Simulation summary

r²SCAN predicts that monosodium phosphoramidate (NaPO3NH3) [#173] has a 3p-projected electron count per P site in the occupied bands of 1.2, a band center ε_3p − E_VBM of occupied P states of -4.69 eV, a 2p-projected electron count per O site in the occupied bands of 5.1, a band center ε_2p − E_VBM of occupied O states of -2.03 eV, a 2p-projected electron count per N site in the occupied bands of 4.3 and a band center ε_2p − E_VBM of occupied N states of -6.10 eV.
r²SCAN gives Zr4NiRu3 [Pmmm] an average QTAIM atomic volume of Zr of 13.4 Å3, an average QTAIM atomic volume of Ni of 17.7 Å3 and an average QTAIM atomic volume of Ru of 21.9 Å3.
r²SCAN predicts that PdRuTi2 [#123] has an enthalpy of formation of -0.64 eV per atom.
r2SCAN+rVV10 gives Cl3I2Pu2 [#12] a saturation magnetization of 0.66 T.
r2SCAN+U+rVV10 predicts that Cl8KMnSn2 [#2] has an energy above the ground-state hull of 119 meV atom⁻¹, a ρ of 3.19 g/cm3 and a ΔEf with SOC of -1.358 eV per atom.
r²SCAN gives AuIr2Zn4 [#65] a CIE L* of 76, a CIELAB a* of -1, a CIELAB yellow-blue coordinate b* of 9 and a C* of 9.
r²SCAN gives Sr4Bi3F17 [P1] an electron band mass of 35.00 m_0.
r²SCAN gives KNaO6V2 [#15] a stiffness matrix element C46 of -2.0 GPa.
r2SCAN+rVV10 gives C4H14Al2N2O10P2 [#14] a principal component of the electric field gradient at the nitrogen site of -3.51 ×10²¹ V/m², an EFG asymmetry parameter η at the N site of 0.96, a magnitude of e²qQ/h at the N site of 1.73 MHz, a frequency of the uppermost N NQR line of 1.71 MHz, a principal component of the electric field gradient at the aluminum site of 1.53 ×10²¹ V/m² and an EFG asymmetry parameter η at the Al site of 0.37.
r²SCAN predicts that CaP3 [C2/m] has a mean Bader charge on calcium atoms of 1.47 e and a mean Bader charge on phosphorus atoms of -0.49 e.
r²SCAN gives Sc2Si [#189] an enthalpy of formation of -0.69 eV per atom.
r²SCAN predicts that AgCa2Pd2 [#15] has a principal component of the electric field gradient at the calcium site of 1.87 ×10²¹ V/m², an EFG asymmetry parameter η at the Ca site of 0.35, a magnitude of e²qQ/h at the Ca site of 1.85 MHz, a frequency of the uppermost Ca NQR line of 0.391 MHz, a principal component of the electric field gradient at the palladium site of 11.7 ×10²¹ V/m² and an EFG asymmetry parameter η at the Pd site of 0.82.
r²SCAN gives Cr7Ta6 [#166] an interband contribution to ε2 at 0.5 eV of 54, an interband contribution to ε2 at 0.75 eV of 54, an interband contribution to ε2 at 1 eV of 45, an interband contribution to ε2 at 1.25 eV of 38, an interband contribution to ε2 at 1.5 eV of 38 and an interband contribution to ε2 at 2 eV of 41.
r2SCAN+U predicts that FeNiO4Sn [#74] has a spacing between the uppermost valence band and the next one of like spin of 0.00 eV.
r²SCAN predicts that Ba2H5Rh [#107] has an atomic volume of 16.2 Å^3/atom.
r²SCAN predicts that ScRuIn [Cmcm] has a 5p-projected electron count per In site in the occupied bands of 2.3 and an occupied In 5p band centre relative to EF of -3.21 eV.
HSE gives FeCo2Pt8 [C2/m] a calculated electronic band gap of 0.00 eV.
r2SCAN+rVV10 gives AsBaSr2 [#160] an average QTAIM atomic volume of Ba of 84.9 Å3, an average QTAIM atomic volume of Sr of 27.2 Å3 and an average QTAIM atomic volume of As of 52.0 Å3.
r²SCAN predicts that FePt2 [#139] has a magnitude of ms(Fe) with SOC of 3.33 μB, a magnitude of ms(Pt) with SOC of 0.32 μB and a net spin magnetisation including spin-orbit coupling of 3.86 μB per formula unit.
r2SCAN+U predicts that CuMn2O8P2 [#2] has a magnetic moment per atom of 0.69 μB per atom.
r²SCAN gives BaLaZn2 [#123] an interband contribution to ε2 at 3 eV of 5.2 and an interband contribution to ε2 at 5 eV of 4.2.
r²SCAN gives Ba2BiSbO6 [Pn-3] a mean Bader charge on barium atoms of 1.60 e, a mean Bader charge on bismuth atoms of 2.01 e, a mean Bader charge on antimony atoms of 3.01 e and a mean Bader charge on oxygen atoms of -1.37 e.
r2SCAN+rVV10 gives La2InSe [Cmcm] a 5p-projected electron count per In site in the occupied bands of 2.2, an occupied In 5p band centre relative to EF of -1.30 eV, a 4p-projected electron count per Se site in the occupied bands of 4.5 and an occupied Se 4p band centre relative to EF of -4.21 eV.
r2SCAN+U predicts that Co2O7Pt2 [#227] has a CIE L* of 43, a CIELAB a* of 5, a CIELAB yellow-blue coordinate b* of -10 and a C* of 12.